Formula; Symmetry; System; Theory; Remark; Result
monoclinic ordered CaAuMg₁.₅Zn₀.₅Ga; C2, No. 5; -; r2SCAN+SOC; doubtful: the cell and its end members may not have kept one structure; mixing enthalpy with respect to I4mm CaAuZn₂Ga and I4mm CaAuMg₂Ga -8.003 meV atom⁻¹
(110) cubic RhVSb surface; F4̄3m, No. 216; 10.6 Å slab; DFT-PBEsol; -; "electronic density of states near the Fermi level (within about 0.2 eV) 0.717 states/eV per atom; spin polarization around the Fermi energy 79.58 %; highest spin moment of any atom 1.870 μ_B"
orthorhombic AlGaBAs₃; Imm2, No. 44; neutral vacancy on the Ga sublattice (V_Ga), supercell size: 54 atoms, reference: pure elements; MACE-MPA-0 (machine-learned potential); -; energy of formation 1.55 eV
(112̄0) rhombohedral AlRuLa₂O₆ surface; R3̄, No. 148; 8.3 Å slab; r2SCAN+D3(BJ)-ATM; doubtful: it includes the strain energy of another functional's geometry; γ_surf 1.52 J/m^2
(100) tetragonal Co₂YGe₂ surface; I4/mmm, No. 139; 3.9 Å slab; r2SCAN+rVV10; -; vacuum work function 4.41 eV
(010) monoclinic NbAlCa₂O₆ surface; P2₁/c, No. 14; 8.1 Å slab; DFT-r2SCAN; -; ionisation energy 6.10 eV
hexagonal Zn₃Mg₄; P6/mmm, No. 191; neutral He at an interstitial site (Heᵢ), 42 atoms/cell; HISS; -; electronic density of states near the Fermi level (within about 0.4 eV) 0.258 states/eV per atom
orthorhombic ZnAgCr₄Te₄Se₄; Imm2, No. 44; -; WC; -; "electronic density of states near the Fermi level (within about 0.4 eV) 0.292 states/eV per atom; spin polarization around the Fermi energy 49.94 %; highest spin moment of any atom 3.278 μ_B"
(001) cubic PdSbF₆ surface; Fm3̄m, No. 225; 12.5 Å slab; r2SCAN+SOC; -; electronic density of states near the Fermi level (within about 0.2 eV) 0.768 states/eV per atom
tetragonal Rh₂PdSe₄; I4₁/amd, No. 141; neutral vacancy on the Pd sublattice (V_Pd), 28 atoms/cell; DFT (LDA); -; electronic density of states near the Fermi level (within about 0.4 eV) 0.568 states/eV per atom
ZnN6; C2; Au substituting for Zn, 25% Au; DFT-r2SCAN; -; "total spin magnetic moment of the cell 1 μ_B; highest spin moment of any atom 0.370 μ_B"
(010) monoclinic YHOS surface; P2₁/m, No. 11; 3.9 Å slab; r2SCAN+D3(BJ)-ATM; -; ionisation energy 5.30 eV
monoclinic SnFeLaSrO₆; Pc, No. 7; Zn-for-Fe substitution (Zn_Fe), 1-in-4 replacement; AM05; not the ground state; "total spin magnetic moment of the cell 14 μ_B; highest spin moment of any atom 3.708 μ_B"
NiAu2; I4/mmm; Pt substituting for Au, 1 in 18; PBEsol+DMFT; -; "largest long-lived d-shell local moment in the paramagnetic state 0.459 μ_B; maximum instantaneous local moment of a d shell 1.014 μ_B"
(110) monoclinic InTlF₃ surface; C2/m, No. 12; 4.2 Å slab; DFT-PBEsol; -; electron affinity χ 3.22 eV
MgYAu2; P63/mmc; Mn substituting for Mg, 1 in 8; DFT-HSE06; -; ΔE_sub 0.47 eV